First-principles data

Within r2SCAN+rVV10, a tetragonal SnO₂(110)/monoclinic Y₂SiO₅(101̄) stack is found to have a work of separation per unit area of 1.36 J m-2, a minimum distance across the interface d_min of 2.09 Å and a dipole potential step across the interface of 1.30 eV.
cubic CdS(110)/orthorhombic KNbO₃(010) was studied in r2SCAN+rVV10 with HSE06 band edges, where its VBM of the film relative to the substrate equals 1.43 eV and its CBM of the film relative to the substrate equals 0.250 eV.
Co2 Fe3 Mn1 Rh2 (space group Pn3̄m) was studied in r2SCAN, where its enthalpy of formation equals -0.24 eV atom⁻¹.
a vertical PtO₂/PdS₂ heterostructure of monolayers was studied in r2SCAN+rVV10 with HSE06 band edges, where its CBM of the top layer relative to the bottom layer equals -0.614 eV.
Fm-3m KF(100) on Pmc21 AlGaN2(010) [wurtzite (10-10)], fit 2 was studied in r2SCAN+rVV10, where its work of separation per unit area equals 0.657 J m-2, its minimum distance across the interface d_min equals 2.00 Å and its dipole potential step across the interface equals -2.92 eV.
a tetragonal ZrO₂(101)/hexagonal MoS₂(0001) stack was studied in r2SCAN+rVV10, where its work of separation per unit area equals 0.355 J m-2, its minimum distance across the interface d_min equals 2.92 Å and its dipole potential step across the interface equals -0.0130 eV.
Within r2SCAN+rVV10, Fd-3m ZnGa2O4(100) on C2/m Al2O3(100) is found to have a minimum distance across the interface d_min of 1.91 Å and a dipole potential step across the interface of 0.695 eV.
Fm-3m ScN(100) on P-3m1 SrMg2N2(0001) was studied in r2SCAN+rVV10 with HSE06 band edges, where its VBM of the film relative to the substrate equals 0.593 eV and its CBM of the film relative to the substrate equals -1.43 eV.
Ni2Ge on In2AsP(110) was studied in r2SCAN, where its energy per unit interface area equals 0.887 J m-2.
CaTiO₃(100) covered by Pt(001) was studied in r2SCAN+rVV10, where its interfacial distance equals 1.87 Å.
a cubic MgSe(100)/monoclinic Ga₂O₃(100) stack was studied in r2SCAN+rVV10, where its work of separation per unit area equals 0.422 J m-2, its minimum distance across the interface d_min equals 2.20 Å and its dipole potential step across the interface equals 0.0583 eV.
Within r2SCAN+rVV10 with HSE06 band edges, the hexagonal Ru(0001)/tetragonal GeO₂(100) interface (remark: this method failed a lab check: a barrier's change between two metals on one substrate) is found to have an E_c − E_F at the interface of 0.357 eV and an E_F − E_v at the interface of 3.39 eV.
rhombohedral Ba₃Nb₂O₈(011̄2)/tetragonal BaHfN₂(001) was studied in r2SCAN+rVV10 with HSE06 band edges, where its VBM of the film relative to the substrate equals -4.08 eV and its CBM of the film relative to the substrate equals -0.0276 eV.
Within r2SCAN, Al2 O6 Sr3 (space group I4/mmm) is found to have a B_0 of 134 GPa.
Br1 Cl1 In2 (space group Amm2) was studied in r2SCAN+rVV10, where its computed electronic band gap equals 1.04 eV.
Within r2SCAN+rVV10 with HSE06 band edges, Fm-3m NaF(100) on P213 RuSi(100) is found to have a VBM of the film relative to the substrate of -5.00 eV and a CBM of the film relative to the substrate of 3.14 eV.